Computed values

Crystal & Method & E$_{seg}$ relative to the bulk [eV] & Change in electron Schottky barrier height [eV] \\
\hline
Sn for Si in plane 3 (site 3, with 4 Si as neighbours) at a contact of amorphous Ni0.50Si0.50 on Si, sample 4 & r2SCAN (VASP, unrelaxed, k points: 4, spin orbit: False) & -0.16 & -0.012 \\